Simulation summary

- PtCu5Zn6 (001) [Immm], 17.2-Å-thick slab: HSE work function 4.36 eV
- Fr2MgS2 [Ibam]: HSE theoretical max. energy gap near EF 3.148 eV, theoretical occupied-unoccupied gap 3.148 eV
- PdTa2Te6 [C2/m]: HSE mean density of states in a window of roughly ±0.4 eV centred on EF 0.182 states/eV per atom
- Pd2Ni2AgIn5 (11-20) [P3m1], 8.8-Å-thick slab: r²SCAN mean density of states in a window of roughly ±0.2 eV centred on EF 0.533 states/eV per atom
- Ta2MnFe7Cd2 [Pm]: HSE theoretical energy band gap 0.00 eV
- Au2Cu2SnSb [I4mm]: r2SCAN+D3(BJ)-ATM+SOC mean density of states in a window of roughly ±0.2 eV centred on EF 0.290 states/eV per atom
- La2Rh2Pd (100) [Immm], 6.9-Å-thick slab: r²SCAN mean density of states in a window of roughly ±0.2 eV centred on EF 0.782 states/eV per atom
- Co2Ni3 [C2/m]: PBEsol+SOC mean density of states in a window of roughly ±0.4 eV centred on EF 1.220 states/eV per atom, maximum local spin moment 1.688 μB, largest single-atom μ_orb (magnitude) 0.073 μB
- CsPH [P1], Rb_Cs center (10-fold site), 1 in every 12 substituted: PET-OMAD-S (machine-learned potential) ΔE_sub 0.16 eV
- MgHf2Ni2, slab cut parallel to the (100) plane, film thickness ~7 Å, plane indexed on the ordered lattice, Zr replacing the outermost Hf atoms: HISS work function 3.85 eV
- Mn3Sb, slab cut parallel to the (111) plane, approx. thickness 9 Å, Ni instead of the outermost Mn: rMS-RPBEl net magnetic moment μ 1.15 μB per atom
- WSi5C6 [P2], P substituting for C (next to 3 Si and 1 W), 1 in 12: LDA (remark: doubtful: it includes the strain energy of another functional's geometry) ΔE_sub 0.73 eV